First-principles data

At the r2SCAN meta-GGA level, a (10-10)-oriented Sc3Pt2 surface (P-3m1) (d_slab = 7.9 Å) shows a D(E) averaged from about 0.2 eV below to about 0.2 eV above EF of 0.751 states/eV per atom.

At the HSE06 hybrid DFT level, a (010)-oriented Rb4IrO4 surface (C2/m) (d_slab = 6.5 Å) (remark: doubtful: two programs disagree under PBEsol) shows a theoretical band-gap energy of 1.48 eV.

According to HSE06 hybrid DFT, the (11-20) surface of SrTiO3 (R-3) (10.7 Å film) has an average nearest-neighbour interatomic distance of 1.973 Å, a height difference between the highest and lowest nuclei in the film of 10.07 Å and a shortest interatomic contact of 1.778 Å.

According to HSE06 hybrid DFT, a Nb-for-Zr substitution in Zr2Pd9Ge (P4/mmm) (1/4 substitution) has a ΔE_sub of 2.15 eV.

According to DFT (PBEsol), Ba5SrLa2In8 (I4/mmm) has a compression modulus of 32 GPa.

At the r²SCAN+rVV10 level, the neutral Ni vacancy in Zr4CoNi (I422) (24-atom simulation cell) shows a D(E) averaged from about 0.4 eV below to about 0.4 eV above EF of 1.178 states/eV per atom.

At the HSE06 hybrid DFT level, a neutral Te vacancy (site 1 of 2) in Ba2GeO2Te2 (P21/m) (28-atom cell, from the pure elements) (remark: doubtful: it includes the strain energy of another functional's geometry) shows a formation energy E_f of 1.44 eV.

According to DFT (PBEsol), Au2AgZn (R-3m) has a V/N of 16.2 Å3/atom.